Computed values

PBEsol gives the (010) surface of Pd5Ag [Cmmm] (17.6 Å film) a surface formation energy of 1.9 J/m^2. r2SCAN predicts that a (001) slab of RuGaO4 (t_film ≈ 8 Å, surface ∥ parent {101}_tet) has a total magnetic moment per atom of 0.2 μ_B/atom.